polar orthorhombic hafnium oxide [Pca2$_1$], $\mathrm{P_{i}}$, chemical potentials referenced to the elemental phases by hybrid DFT (HSE06) (remark: a lower state may be missing; the guest may have taken a host atom's site; not checked against measurements) → energy of formation for net charge -3 with the electron chemical potential at the VBM 18.66 eV
Co(0001) (clean surface), ordered monolayer of the sulfonic acid C6H6O3S (R-SO3H → RSO3* + ½ H2, R = phenyl), 3.81 molecules per square nanometre, with 2 in the computational cell by rev-vdW-DF2 → average number of molecule–surface bonds 3 per molecule, mean d(O_mol–Co_surf) 2.11 Å
a-InGaZnO (In:Ga:Zn = 5:1:3), In atom (bonded to 5 O; 2.73 Å from the defect) at an O vacancy holding two H (charge +2; as one H on metal and a hydroxyl; the missing O was bonded to 2 In and 2 Zn; nearest metals In at 1.9 Å, Zn at 2.1 Å, Zn at 2.2 Å, In at 2.6 Å and Zn at 3.7 Å) by DFT (r2SCAN) (remark: not checked against measurements; a learned potential made the glass; without the cell's charged background, about 0.2 eV higher per unit of positive charge; with the core hole its sign may differ) → initial-state indium 1s core-electron binding energy minus its mean value in the film without defects 0.30 eV, In 1s binding energy shift in the initial-state approximation, relative to the same atom without the defect 0.13 eV
α-gallium nitride, $\mathrm{Be_{Ga}}$–$\mathrm{Si_{Ga}}$, net charge 0 e by DFT (r2SCAN) → Bader partial charge q on one gallium atom lying 3.9 Å from the defect center 1.61 e, Ga Bader charge averaged over 2 atoms located 4.5 Å from the center of the defect 1.60 e, Ga Bader charge averaged over 2 atoms located 4.6 Å from the center of the defect 1.61 e
amorphous In-Ga-Zn oxide (In:Ga:Zn = 3:1:2), metal atom (of those within 4 Å) whose 1s level changes most at interstitial H (charge +1) by HSE06 ΔSCF on r2SCAN geometries (remark: not checked against measurements; a learned potential made the glass; without the cell's charged background, about 0.2 eV higher per unit of positive charge; some sites aren't minima in HSE06; some sites include a lasting rearrangement of the glass) → average Ga 2p binding energy shift for 7 sites occupied by Ga, with respect to the Ga average in the defect-free film -0.01 eV, Ga 2p BE shift vs. the defect-free film's Ga mean (lowest of 7 Ga sites) -0.50 eV, maximum ΔE$_B$(Ga 2p) over 7 Ga-occupied sites, referenced to the mean for Ga in the defect-free film 0.58 eV, average Ga 2p binding energy shift of the 4 Ga atoms coordinated by 4 O, with respect to the Ga average in the defect-free film 0.02 eV, average Ga 2p binding energy shift of the 3 Ga atoms coordinated by 5 O, with respect to the Ga average in the defect-free film -0.05 eV, average In 3d binding energy shift for 11 sites occupied by In, with respect to the In average in the defect-free film 0.15 eV
Ru(0001) (clean surface), ordered monolayer of the carboxylic acid C19H38O2 (R-COOH → RCOO* + ½ H2, R = octadecyl), 5.29 molecules per square nanometre, with 1 in the computational cell by rev-vdW-DF2 (remark: not checked against measurements) → monolayer formation energy per molecule from the uncoated substrate and the vapor (negative values favorable) -2.69 eV, SAM formation energy per area vs the unfunctionalized surface and gas-phase precursor (favorable when negative) -14.2 eV/nm², substrate workfunction (WF) before SAM deposition 5.36 eV
molybdenum disulfide, primary knock-on sulfur atom, 2H polytype, bonded to 3 Mo, 150-atom supercell at 0 K, r2SCAN+rVV10 lattice, recoil along [0.7 0.3 -1 0.48], 31° off a bond direction, passing 0.8 Å from the S atom 4.4 Å ahead by r2SCAN molecular dynamics → maximum excursion d$_{max}$ of the primary knock-on atom (PKA) following a recoil of 42.8 eV 5.15 Å, maximum excursion d$_{max}$ of the primary knock-on atom (PKA) following a recoil of 46.9 eV 5.71 Å, maximum excursion d$_{max}$ of the primary knock-on atom (PKA) following a recoil of 51.4 eV 6.92 Å
low-cristobalite SiO$_2$ (101) facet terminated by single silanols at 4.9/nm², Sb atom (in C8H23OSb2Si2; bonded to 2 Si and Sb) of the adsorbed product of the step O-Sb(OEt)2* + Sb(SiMe3)3 → O-Sb(OEt)(Sb(SiMe3)2)* + SiMe3(OEt) (earlier: Sb(OEt)3 binds at O-H and loses OEt as EtOH), surface coverage 0.61 nm⁻² by r2SCAN ΔSCF on r2SCAN+rVV10 geometries (remark: not checked against measurements; the product may have lower forms) → initial-state part of the Sb 3d5/2 shift (relative to Sb bonded to 3 Si in gaseous Sb(SiMe3)3) 1.16 eV
β-Si$_3$N$_4$(0001) with 6.0 × 10¹⁴ Si-H and 6.0 × 10¹⁴ NH cm⁻², etch step (*N)2(*NH)SiH + HF(g) → (*N)(*NH)SiHF + *NH (HF breaking the Si-N back bond (to *N)), in-plane cell area of 1.50 nm² by HSE06-D3(BJ)//r2SCAN+rVV10 with a ωB97M-V cluster correction (remark: not checked against measurements) → energy of adsorption before reaction (negative = favourable) -0.45 eV, product energy relative to the separated reactants 0.00 eV
reaction Rh(MeCp)(chd)* + O* → Rh(MeCp)* + cyclo[CH(O)CH2CH2CHCHCH]* on Rh(111), chd: 1,3-cyclohexadiene by RPBE//rev-vdW-DF2 (remark: only an estimate, as no saddle converged; further bonds break past the saddle) → E$_{act}$ vs. separately adsorbed reactants 2.86 eV
gaseous CrF3, name: chromium trifluoride by binary-encounter-Bethe (BEB) theory on G0W0 levels//ωB97X-D3(BJ) (remark: not checked against measurements) → total electron-impact ionization cross section Q$_{ion}$(100 eV) 6.91 Å², total electron-impact ionization cross section Q$_{ion}$(200 eV) 6.48 Å², total electron-impact ionization cross section Q$_{ion}$(500 eV) 4.39 Å², total electron-impact ionization cross section Q$_{ion}$(1000 eV) 2.83 Å²
clean (100) face of silicon with p(2×2)-ordered buckled dimers, band of the bend of CH bonded to two C and Hf (mixed with the C-C stretch of CH bonded to two C and Hf; antisymmetric deformation of CH3 bonded to N; the highest in wavenumber of 6 such; 2 modes per cell) at the reacting site after the step HfCp(NMe2)3 → Hf(C5H5)(NMe2)2* + NMe2*, simulation cell of 1.2 nm² by DFT-PBEsol (remark: not checked against measurements; the product may have lower forms; rough, from few k-points) → infrared intensity per cell, sum of the two in-plane polarizations 14 km/mol
sapphire (alumina), $\mathrm{P_{i}}$, net charge -1 e by hybrid DFT (HSE06) → 3rd shortest P–Al interatomic distance 2.21 Å, P–Al bond-stretching force constant k (3rd closest Al atom) 10.0 eV/Å², P–Al distance (4th nearest Al atom) 2.21 Å, spring constant along the line from phosphorus to the 4th closest aluminum atom 12.4 eV/Å²
HF$_2$⁻-mediated Si–Si scission of SiH$_3$-SiH$_3$ (a cluster representing silicon) in aqueous medium, 2 additional explicit water molecules, 1 M etchant, associative mechanism by B3LYP-D4/C-PCM (remark: this method missed its lab check) → Gibbs free energy rise ΔG (25 °C, between the two barrier-defining points of ωB97M-V) 116.9 kJ mol⁻¹
indium in place of an ruthenium atom in amorphous Ru$_{50}$Ti$_{50}$, site-averaged by RPBE on r2SCAN geometries (remark: not checked against measurements; a learned potential made the glass; some hops end in hardly any well; sites were chosen for an easy hop of the host's atom) → migration barrier into a neighboring Ru vacancy 0.28 eV
regular Si-O bond near the interface of HfO$_2$/SiO$_2$ on Si$_{0.75}$Ge$_{0.25}$(001) strained to Si, 1.7 Å into the amorphous SiO2 from interface 1, the upper (001) face of Si0.75Ge0.25 against SiO2, total charge 0, reaction: among the atoms of Si-O + H2O, a step that breaks Hf-O and O-H and forms O-H and Si-O by DFT (r2SCAN) (remark: one path at one site in one model; a more direct path may be much lower; an end point may not be fully relaxed; not checked against measurements) → apparent activation energy relative to the separated neutral site and gas-phase H$_2$O 1.36 eV
O vacancy close to the o-HfO$_2$(100)/a-SiO$_2$ heterointerface, 5.0 Å into the amorphous SiO2 from interface 1, total charge 0, reaction: Si-Si + a free H atom → Si• + H-Si, or a bridge of H by LC-ωPBE (remark: one path at one site in one model; an end point may not be fully relaxed; may include a change elsewhere in the stack; the path dips below its end; not checked against measurements) → energy of the final state relative to the initial state -1.25 eV
non-crystalline ZnSnO$_3$, reaction Zn-O + H2 → Zn-H + H-O of one molecule with one Zn-O bond, one scissile bond of 1.88 Å chosen for a low-energy product, 4 O around the attacked Zn, 3 Zn around the leaving O at 97° and 101° to the scissile bond by PBE0-D3(BJ) on r2SCAN+rVV10 geometries (remark: a learned potential made the glass; reducing the cations instead may be far more favourable; the molecule falls apart with no barrier) → theoretical Γ-point band gap of the product supercell 3.40 eV
Ge4SeS3 [P-1], interstitial Ag, an ordered alloy, in the growth that favours it most, with chemical potentials relative to the elements of 0 eV for Ag by r2SCAN+rVV10 with HSE06 band edges (remark: a lower state may be missing; not checked against measurements) → energy of formation for net charge +3 with the electron chemical potential at the VBM 0.99 eV, energy of formation for net charge +1 with the electron chemical potential at the VBM 0.46 eV, energy of formation for net charge 0 with the electron chemical potential at the VBM 1.76 eV, energy of formation for net charge -1 with the electron chemical potential at the VBM 2.69 eV, formation energy (E$_F$ = E$_g$/2) 1.27 eV
bulk GaF3 [R-3c], etch reaction GaF3(s) + 3 HBr(g) → GaBr3(g) + 3 HF(g) by ωB97M-V//r2SCAN+rVV10 (remark: only r2SCAN+rVV10 has a lab check's verdict) → total reaction energy per atom removed 1.16 eV
Pca2₁ ZrO$_2$ with Sc on 3.12% and V on 3.12% of the cation sites, zero stress, single Zr$_{30}$ScVO$_{64}$ SQS, homogeneous polarization switching via Pbcm, O ions crossing the cation planes by r2SCAN+rVV10 → cell volume per cation at the saddle point 32.85 Å³, theoretical band-gap energy (at the transition state) 2.09 eV
reaction of the F⁻ anion with Si(OH)$_3$–OSi(OH)$_2$F (model compound for SiO$_2$) that cleaves the Si–O linkage in water, 3 additional explicit water molecules, 1 M etchant, associative mechanism by r2SCAN-D4/SMD//B3LYP-D4 (remark: this method missed its lab check; the change with temperature is unreliable) → base-10 logarithm of the per-bond Eyring rate in s⁻¹ at 80 °C and an etchant concentration of 1 mol L⁻¹ 5.0
Ti(N(CH$_3$)$_2$)4* -> Ti(N(CH$_3$)$_2$)3* + N(CH$_3$)$_2$* on Si-terminated C54-TiSi$_2$(111) with 5.5×10¹⁴ I cm⁻² preadsorbed, A = 1.82 nm² by harmonic transition-state theory on RPBE//rev-vdW-DF2 (remark: the barrier may be too high, as the path starts above the reactants' lowest state; the layer rearranges into a higher form than its reference, and a lower one may exist; any barrier to entering the layer is left out; may be too fast, as any rise to the separated fragments isn't counted) → log10(reaction probability per collision from the gas) at 300 °C, site blocking by the layer ignored -25.7
surface step Ir(CH$_2$CHCH$_2$)(CH$_2$CHCH)(ads) → Ir(CH$_2$CHCH$_2$)(ads) + CH$_2$CHCH(ads) on Al/Ir-terminated IrAl(110) with a preadsorbed AlCl coverage of 5.9 nm⁻², A = 1.02 nm² by optB88-vdW//rev-vdW-DF2 (remark: this method puts whole depositions too far uphill; the layer rearranges into a higher form than its reference, and a lower one may exist; an adsorbed state may be short-lived) → ΔE of reaction with adsorbates at infinite separation -2.26 eV